{"compound": "hexagonal CsPdF3", "space_group": "P6_3/mmc", "method": "r2SCAN meta-GGA", "E_form [eV/atom]": -2.1}
{"compound": "half-Heusler HfPdSn", "method": "DFT (PBE)", "E_form [eV/atom]": -0.7}
{"compound": "cubic MnRhTe", "space_group": "F-43m", "method": "r2SCAN meta-GGA", "E_form [eV/atom]": -0.5}
{"compound": "orthorhombic Ce3Si4", "space_group": "Immm", "method": "r2SCAN meta-GGA", "E_form [eV/atom]": -0.7}